crystal & symmetry & case & method & density of states within about 0.2 eV of the Fermi level [states/eV per atom] \\
\hline
HfTi2N3 & P-3m1 & - & GGA-PBEsol & 0.354 \\
Pb3Si5 & Pmm2 & +1% [100] uniaxial strain & r²SCAN+SOC & 0.208 \\